First-principles data

Calculations on ordered Cs0.25Li0.75Ta0.75Nb0.25S3 [R-3, no. 148] with r2SCAN (remark: doubtful) yield a hole conductivity effective mass (directional harmonic mean) of 0.145 mₑ.
With LDA+SOC, we obtain for an atomically thin sheet of TeAsCl [P3m1, no. 156] (1-layer) a hole conductivity effective mass (directional harmonic mean) of 0.887 mₑ.
With rVV10, we obtain for an atomically thin sheet of ZrS2 [R-3m, no. 166] (2L) a hole conductivity effective mass (directional harmonic mean) of 0.276 mₑ.
Calculations on LiH4AsCO3 [P21/c, no. 14] with PBEsol yield a hole conductivity effective mass (directional harmonic mean) of 4.672 mₑ.
With TASK, we obtain for HgAg2Br4 [I-42m, no. 121] a hole conductivity effective mass (directional harmonic mean) of 1.003 mₑ.
Calculations on ordered WSe0.25S1.75 [Cm, no. 8] with rev-vdW-DF2 yield a hole conductivity effective mass (directional harmonic mean) of 0.721 mₑ and an E_mix (ref. WSe2 and WS2, both P63/mmc) of 2.168 meV atom⁻¹.
With PBEsol, we obtain for Hg3PbSn2Ca3O6Cl6 [Cm, no. 8] (remark: doubtful) a hole conductivity effective mass (directional harmonic mean) of 1.069 mₑ.
Calculations on SnNbTaO6 [Cm, no. 8] with r2SCAN (remark: doubtful) yield a hole conductivity effective mass (directional harmonic mean) of 2.057 mₑ.
With PBEsol, we obtain for Cu2MgSiS2Se2 [Fmm2, no. 42] a hole conductivity effective mass (directional harmonic mean) of 0.463 mₑ, a Hill-averaged shear modulus GH of 26.93 GPa, a VRH-averaged elastic modulus E of 72.16 GPa, a Poisson's ratio (Hill) of 0.340 and a polycrystalline longitudinal elastic wave velocity vl of 5.135 km/s.
Calculations on Al5P4Sb [I-4] with SCAN+rVV10 yield a hole conductivity effective mass (directional harmonic mean) of 0.348 mₑ.
With r²SCAN+D3(BJ), we obtain for an atomically thin sheet of ordered YOBr0.5I0.5 [P4mm, no. 99] (1-layer) a hole conductivity effective mass (directional harmonic mean) of 0.498 mₑ.
Calculations on an atomically thin sheet of PtHf3S8 [P2/m, no. 10] (1-layer) with r2SCAN yield a hole conductivity effective mass (directional harmonic mean) of 0.491 mₑ.
Calculations on Ca4H2F2BrCl3 [Fmm2] with rVV10 (remark: doubtful) yield a hole conductivity effective mass (directional harmonic mean) of 1.302 mₑ.
Calculations on TaMg2N3 [C2/c, no. 15] with BLYP yield a hole conductivity effective mass (directional harmonic mean) of 0.637 mₑ.
With PBEsol, we obtain for Zr3Ba2O8 [C2/m, no. 12] (remark: doubtful) a hole conductivity effective mass (directional harmonic mean) of 2.683 mₑ.
With r²SCAN+D3(BJ)+SOC, we obtain for Ta3TeI7 [P63mc, no. 186] a hole conductivity effective mass (directional harmonic mean) of 1.782 mₑ.
With BEEF-vdW, we obtain for Cs5H4Br [C2/m] (remark: doubtful) a hole conductivity effective mass (directional harmonic mean) of 1.931 mₑ.
With r²SCAN+rVV10, we obtain for Ta3Sr3BaNaO12 [R-3m, no. 166] (remark: doubtful) a hole conductivity effective mass (directional harmonic mean) of 1.149 mₑ.
Calculations on Cs2ZnSi [Cmcm] with PBEsol yield a hole conductivity effective mass (directional harmonic mean) of 0.462 mₑ, a Hill-averaged shear modulus GH of 4.34 GPa, a VRH-averaged elastic modulus E of 11.87 GPa, a Poisson's ratio (Hill) of 0.367 and a polycrystalline longitudinal elastic wave velocity vl of 2.234 km/s.
Calculations on LiCd2GaTe4 [I-42m] with r2SCAN yield a hole conductivity effective mass (directional harmonic mean) of 0.315 mₑ.
Calculations on AlIn2PAs2 [I-4m2, no. 119] with SCAN+rVV10 yield a hole conductivity effective mass (directional harmonic mean) of 0.151 mₑ.
Calculations on Be7MgC4 [P-43m, no. 215] with r²SCAN+D3(BJ) yield a hole conductivity effective mass (directional harmonic mean) of 0.342 mₑ and an E_mix (ref. Mg2C and Be2C, both Fm-3m) of 169.8 meV atom⁻¹.
Calculations on Lu3Li3SeS5 [Cm, no. 8] with r2SCAN yield a hole conductivity effective mass (directional harmonic mean) of 0.826 mₑ, a Hill-averaged shear modulus GH of 33.83 GPa, a VRH-averaged elastic modulus E of 83.62 GPa, an E_mix (ref. LiLuS2 and LiLuSe2, both R-3m) of 3.603 meV atom⁻¹, a Poisson's ratio (Hill) of 0.236 and a polycrystalline longitudinal elastic wave velocity vl of 4.229 km/s.
Calculations on Tl5ScS4 [C2/m, no. 12] with rVV10 (remark: doubtful: the gap is so narrow that the bands may be inverted) yield a hole conductivity effective mass (directional harmonic mean) of 0.445 mₑ.